When CaCr3(BO3)4 [R32] is calculated with r²SCAN+U, the maximum ρλ over the transport axes is 98.2 ×10⁻¹⁶ Ω m² and the spin polarization P of the electric current is 100 %.
We ran r2SCAN on trigonal Ba2NiZn6 [#164] and found that its bare plasma frequency ωpl is 3.98 eV, its Fermi velocity vF (rms) is 5.15 ×10⁵ m/s, its ρ·λ is 17.1 ×10⁻¹⁶ Ω m², its min. plasma freq. is 3.55 eV, its max. plasma freq. is 4.71 eV and its product of bulk resistivity and mean free path (ρ0λ) along the optimal axis is 12.6 ×10⁻¹⁶ Ω m².
When BaSr2MnCl8 [P2/m] is calculated with r²SCAN+U+rVV10, the Mn magnetic moment is 4.53 Bohr magnetons.
We ran r²SCAN+rVV10 on monoclinic Po2Se3 [#12] and found that its Po 6p orbital occupancy per atom is 3.3, its Se 4p orbital occupancy per atom is 4.4 and its barycentre of the filled part of the Se 4p band referenced to the Fermi energy is -3.21 eV.
When KBa2PaSe5 [Immm] is calculated with HSE06, the calculated band-gap energy is 1.91 eV.
We ran r2SCAN on rhombohedral Sc8AsSe3S4 [#166] and found that its small-sphere absorption in water over the 400–700 nm range is 30 μm²/μm³ and its small-sphere absorption in water over the 700–1350 nm range is 10 μm²/μm³.
When CrPu(BO3)2 [R-3] is calculated with r²SCAN+U, the magnetic moment per atom is 0.80 μB/atom.
We ran r2SCAN on hexagonal Ti2Be17 [#194] and found that its maximum ρλ over the transport axes is 22.8 ×10⁻¹⁶ Ω m².
When rhombohedral K2Mn(OH)6 [#148] is calculated with HSE06, the calculated smallest valence-to-conduction band separation at the same k-point is 4.67 eV.
When cubic Au3TiTe4 [#215] is calculated with r²SCAN+rVV10, the stiffness coefficient c11 is 42.8 GPa, the stiffness coefficient c12 is 19.0 GPa and the stiffness coefficient c44 is 13.0 GPa.
When Pd5Pt6Bi [Immm] is calculated with r2SCAN, the Bi 6p orbital occupancy per atom is 2.9 and the barycentre of the filled part of the Bi 6p band referenced to the Fermi energy is -5.08 eV.
When triclinic Ce6OsBr10 [#2] is calculated with r²SCAN+U, the enthalpy of formation is -1.91 eV atom⁻¹.
We ran r2SCAN on orthorhombic HgCr2Se3S [#44] and found that its formation energy relative to the convex hull is 9 meV/atom, its E_coh per atom is 3.30 eV atom⁻¹, its calculated density is 6.23 g/cm^3 and its SOC-corrected formation energy is -0.737 eV atom⁻¹.
When hexagonal PdZn2Al [#194] is calculated with r2SCAN, the magnitude of CQ(Zn) is 8.18 MHz, the Zn NQR frequency ν_NQR (highest line) is 2.45 MHz, the aluminum electric field gradient (Vzz) is 5.20 ×10²¹ V/m², the Al-site field-gradient asymmetry parameter is 0.00, the magnitude of CQ(Al) is 18.4 MHz and the Al NQR frequency ν_NQR (highest line) is 5.53 MHz.
We ran r2SCAN on tetragonal MgZrZn [#99] and found that its bare plasma frequency ωpl is 3.51 eV, its Fermi velocity vF (rms) is 4.18 ×10⁵ m/s, its ρ·λ is 17.8 ×10⁻¹⁶ Ω m², its min. plasma freq. is 1.85 eV, its max. plasma freq. is 4.09 eV and its product of bulk resistivity and mean free path (ρ0λ) along the optimal axis is 12.9 ×10⁻¹⁶ Ω m².
When Cs2VOF5 [I4mm] is calculated with r2SCAN, the splitting of the top two valence bands is 0.00 eV.
When hexagonal Ca3In3SnBi2 [#189] is calculated with r²SCAN+rVV10, the maximum ρλ over the transport axes is 35.7 ×10⁻¹⁶ Ω m².
When triclinic C15H18N2O2S [#2] is calculated with r²SCAN+rVV10, the C 2p orbital occupancy per atom is 2.9, the carbon 2p band centre (filled states only, valence band top at zero) is -4.84 eV, the H 1s orbital occupancy per atom is 0.6, the hydrogen 1s band centre (filled states only, valence band top at zero) is -5.28 eV, the O 2p orbital occupancy per atom is 4.8 and the oxygen 2p band centre (filled states only, valence band top at zero) is -3.36 eV.
We ran r2SCAN on hexagonal Zr3Rh2IrGa3 [#189] and found that its interband ε2 at 3 eV is 18 and its interband ε2 at 5 eV is 12.
When rhombohedral Hf2Ir3Sn2 [#160] is calculated with r2SCAN, the maximum ρλ over the transport axes is 35.0 ×10⁻¹⁶ Ω m² and the spin polarization P of the electric current is 96 %.
When KCdTiCl6 [C2/c] is calculated with r²SCAN+U+rVV10, the largest sphere-integrated spin magnetisation is 0.84 Bohr magnetons.
We ran r²SCAN+rVV10 on triclinic C14H18F2N6O6 [#2] and found that its nearest-neighbour bond length d(H–N) is 1.01 Å, its nearest-neighbour bond length d(H–O) is 1.01 Å, its nearest-neighbour bond length d(C–H) is 1.08 Å, its nearest-neighbour bond length d(C–O) is 1.22 Å, its nearest-neighbour bond length d(C–N) is 1.32 Å and its minimum C–C interatomic distance is 1.35 Å.
We ran r2SCAN on orthorhombic Pd5Au6Bi [#71] and found that its maximum ρλ over the transport axes is 20.7 ×10⁻¹⁶ Ω m².
We ran r2SCAN on monoclinic BaCdPuO5 [#15] and found that its formation energy relative to the convex hull is 95 meV/atom, its E_coh per atom is 5.06 eV atom⁻¹, its calculated density is 6.75 g/cm^3 and its SOC-corrected formation energy is -2.546 eV atom⁻¹.
We ran r2SCAN on orthorhombic RbCuSb2Se4·H2O [#62] and found that its mh* along b is 0.45 m_e, its mh* (∥ a) is 3.2 m_e and its m*h,∥c is 5.3 m_e.
When monoclinic RbCdScSe3 [#11] is calculated with r²SCAN+rVV10, the enthalpy of formation is -1.45 eV atom⁻¹.
When hexagonal TiNbInC [#187] is calculated with r2SCAN, the bulk modulus K is 157 GPa.
We ran r²SCAN+rVV10 on tetragonal Pd5SnSe2 [#139] (remark: metallic, and in good metals electrons carry most of the heat) and found that its electronic thermal conductivity at 300 K from the Wiedemann–Franz law (r2SCAN) is 16 W/m·K, its bulk modulus divided by modulus of rigidity is 1.75, its longitudinal sound velocity vL is 3.43 km s⁻¹, its shear sound velocity is 1.95 km s⁻¹, its average sound velocity is 2.17 km s⁻¹, its Debye characteristic temperature is 246 K and its minimal lattice thermal conductivity (k_min) is 0.59 W/m·K.
When tetragonal Fr2TlFeO4 [#82] is calculated with r2SCAN, the avg. spin mag. moment per Fe (own + induced) is 4.9 Bohr magnetons.
When monoclinic CuCd3Br8 [#12] is calculated with HSE06, the calculated band-gap energy is 2.12 eV.
When monoclinic Na2CeAcS4 [#10] is calculated with r²SCAN+rVV10, the Ce-projected spin moment magnitude from a calculation with spin-orbit coupling is 0.98 Bohr magnetons and the net spin magnetic moment including spin–orbit interaction is 0.99 μB per formula unit.
We ran r²SCAN shifted to the HSE06 gap on NaScGe2O6 pyroxene and found that its direct optical absorption onset E_onset at 1 μm⁻¹ is 5.95 eV, its calculated E_onset − Eg is 0.32 eV, its direct optical absorption onset E_onset at 10 μm⁻¹ is 6.49 eV, its α_dir(589 nm) is 0.00 per μm and its η_max of an ideal 0.5 μm thick solar cell (direct transitions only) is 0.0 %.